Computed values

1. tetragonal ordered MgSn$_{0.25}$Si$_{0.75}$N$_{2}$ (#81), neutral point defect $\mathrm{V_{Mg}}$ (site 3 of 3), pure-element reservoirs, 32-atom supercell: MACE-MPA-0 (machine-learned potential) formation energy 5.1 eV